First-principles data

crystal & space group & case & method & remark & result \\
\hline
Ca₃La₃CdPb & R-3m & - & DFT-PBEsol & - & near-Fermi-level density of states (DOS, window half-width ≈ 0.2 eV) 1.104 states/eV per atom \\
Ag₃CuNi₂Sn₂ & Pm & - & DFT (LDA) & doubtful: the average over energy may be far from the value at the Fermi level itself, and can even change the other way & near-Fermi-level density of states (DOS, window half-width ≈ 0.2 eV) 0.449 states/eV per atom \\
Ga₂SbCl & P-6m2 & - & DFT (LDA) & - & near-Fermi-level density of states (DOS, window half-width ≈ 0.2 eV) 0.259 states/eV per atom \\
ZrSe & P63/mmc & on the lattice of ZrTe & LAK & - & near-Fermi-level density of states (DOS, window half-width ≈ 0.2 eV) 0.528 states/eV per atom \\
ZnSbBiO & P4/nmm & at 3 GPa & revTPSS & - & near-Fermi-level density of states (DOS, window half-width ≈ 0.2 eV) 0.286 states/eV per atom \\
InAuSe & Cmme & - & DFT-PBE & - & near-Fermi-level density of states (DOS, window half-width ≈ 0.2 eV) 0.198 states/eV per atom \\
Hf₄CN₃ & Cmmm & +1% equibiaxial strain in (100) & DFT-PBEsol & - & near-Fermi-level density of states (DOS, window half-width ≈ 0.2 eV) 0.250 states/eV per atom; strain energy E_s 4.083 meV per atom; ⟨σ_∥⟩ (tension positive) 5.547 GPa \\
ErNi4Ag & F-43m & -1.5% biaxial strain in the (001) plane & DFT-PBEsol & doubtful & near-Fermi-level density of states (DOS, window half-width ≈ 0.2 eV) 2.005 states/eV per atom; electron spin polarization in an energy window around E_F -54.55 %; strain energy E_s -37.22 meV per atom \\
V₃RuCo₂Si₃ & Imm2 & -2.4% equibiaxial strain in (001) & DFT-PBEsol & - & near-Fermi-level density of states (DOS, window half-width ≈ 0.2 eV) 0.474 states/eV per atom; strain energy E_s 14.14 meV per atom; ⟨σ_∥⟩ (tension positive) -6.786 GPa \\
Al₃NPSb & Cm & uniaxial [100] strain of +1.5% & MS2 & - & near-Fermi-level density of states (DOS, window half-width ≈ 0.2 eV) 0.149 states/eV per atom \\
PdRuCo₄Pt₂ & P2/m & - & DFT-PBEsol & - & near-Fermi-level density of states (DOS, window half-width ≈ 0.2 eV) 1.300 states/eV per atom; electron spin polarization in an energy window around E_F -33.60 %; maximum local spin moment 1.861 Bohr magnetons \\
In₂GaTe₂Se & Immm & uniaxial [010] strain of -3% & DFT-PBEsol & - & near-Fermi-level density of states (DOS, window half-width ≈ 0.2 eV) 0.411 states/eV per atom; strain energy E_s 7.671 meV per atom; axial stress under uniaxial loading (tensile positive) -3.142 GPa \\
Sr₂FeBiO₆ & P4/mmm & - & DFT (r2SCAN) & - & near-Fermi-level density of states (DOS, window half-width ≈ 0.2 eV) 0.102 states/eV per atom; electron spin polarization in an energy window around E_F 50.59 %; maximum local spin moment 3.903 Bohr magnetons \\
TaMoW2 & Pmmm & on the lattice of TaNbW2 & WC & - & near-Fermi-level density of states (DOS, window half-width ≈ 0.2 eV) 0.416 states/eV per atom; Fermi-surface average of v_F 7.348 10⁵ m/s \\
ThRh & Cmcm & - & DFT-PBEsol & - & near-Fermi-level density of states (DOS, window half-width ≈ 0.2 eV) 0.600 states/eV per atom; Fermi-surface average of v_F 5.725 10⁵ m/s; isotropic shear modulus μ (Hill approximation) 22.00 GPa; Young's modulus (Voigt–Reuss–Hill average) 62.42 GPa; Poisson's ratio from the Hill-averaged bulk and shear moduli 0.419; speed of sound (longitudinal, polycrystalline) 3.560 km/s \\
TiVO₃ & R3c & - & DFT (LDA) & not the ground state & near-Fermi-level density of states (DOS, window half-width ≈ 0.2 eV) 0.555 states/eV per atom; electron spin polarization in an energy window around E_F 54.30 %; maximum local spin moment 1.032 Bohr magnetons \\
LiMg₂Zn & Fm-3m & using the LiMg₂Hg cell parameters & DFT-PBE & - & near-Fermi-level density of states (DOS, window half-width ≈ 0.2 eV) 0.270 states/eV per atom; Fermi-surface average of v_F 10.84 10⁵ m/s; isotropic shear modulus μ (Hill approximation) 24.30 GPa; Young's modulus (Voigt–Reuss–Hill average) 57.01 GPa; elastic stiffness constant C11 45.33 GPa; elastic stiffness constant C12 20.89 GPa \\
TaVC₂ & P-6m2 & +2% strain along [0001], no Poisson relaxation & DFT-PBE & - & near-Fermi-level density of states (DOS, window half-width ≈ 0.2 eV) 0.505 states/eV per atom; strain energy E_s 5.564 meV per atom; axial stress under uniaxial loading (tensile positive) 9.094 GPa \\
NbC & P-6m2 & - & SCAN & - & near-Fermi-level density of states (DOS, window half-width ≈ 0.2 eV) 0.765 states/eV per atom; Fermi-surface average of v_F 3.857 10⁵ m/s \\
InAs & C2/m & - & TPSS & - & near-Fermi-level density of states (DOS, window half-width ≈ 0.2 eV) 0.538 states/eV per atom; Fermi-surface average of v_F 10.18 10⁵ m/s \\
alpha-ZrSi & Pnma & - & WC & - & near-Fermi-level density of states (DOS, window half-width ≈ 0.2 eV) 0.255 states/eV per atom \\
LiMnSb₂ & P4/nmm & - & AM05 & doubtful & near-Fermi-level density of states (DOS, window half-width ≈ 0.2 eV) 0.612 states/eV per atom \\
ZrTe₂ & P-3m1 & (0001) plane strained biaxially by +2%, remaining dimensions unchanged & PBE+D3(BJ) & - & near-Fermi-level density of states (DOS, window half-width ≈ 0.2 eV) 0.317 states/eV per atom; Fermi-surface average of v_F 4.838 10⁵ m/s; strain energy E_s 5.533 meV per atom; ⟨σ_∥⟩ (tension positive) 1.668 GPa \\
antiperovskite La₃AlC & - & sheared by +3.6% between the [110] and [001] axes & DFT-PBE & - & near-Fermi-level density of states (DOS, window half-width ≈ 0.2 eV) 0.790 states/eV per atom \\
Ba2BiTaO6 & P4/mmm & - & DFT (LDA) & - & near-Fermi-level density of states (DOS, window half-width ≈ 0.2 eV) 0.108 states/eV per atom \\
Ni₃Cu₅ & P2/m & - & DFT-PBEsol & doubtful & near-Fermi-level density of states (DOS, window half-width ≈ 0.2 eV) 0.875 states/eV per atom \\
ordered Hf₀.₅Zr₀.₅TaSi₂ & Pmmm & - & DFT-PBE & - & near-Fermi-level density of states (DOS, window half-width ≈ 0.2 eV) 0.443 states/eV per atom \\
ordered In₀.₅Ga₀.₅Bi & P4/mmm & +4.5% equibiaxial strain in (001) & DFT (LDA) & - & near-Fermi-level density of states (DOS, window half-width ≈ 0.2 eV) 0.502 states/eV per atom; strain energy E_s 19.51 meV per atom; ⟨σ_∥⟩ (tension positive) 2.390 GPa \\
NbVSiGe & Pmm2 & P = 10 GPa & DFT-PBEsol & - & near-Fermi-level density of states (DOS, window half-width ≈ 0.2 eV) 0.452 states/eV per atom \\
Zr3Bi & P63/mmc & - & DFT-PBEsol & - & near-Fermi-level density of states (DOS, window half-width ≈ 0.2 eV) 1.193 states/eV per atom \\
Ca₂RhVO₆ & P4/mmm & - & DFT-PBEsol & - & near-Fermi-level density of states (DOS, window half-width ≈ 0.2 eV) 0.447 states/eV per atom \\
MnCoPtNi & Pmmm & +4.5% biaxial strain in the (001) plane, other dimensions held & DFT-PBE & - & near-Fermi-level density of states (DOS, window half-width ≈ 0.2 eV) 1.073 states/eV per atom; Fermi-surface average of v_F 2.997 10⁵ m/s; electron spin polarization in an energy window around E_F -42.50 %; maximum local spin moment 3.427 Bohr magnetons; strain energy E_s 45.59 meV per atom; ⟨σ_∥⟩ (tension positive) 12.64 GPa \\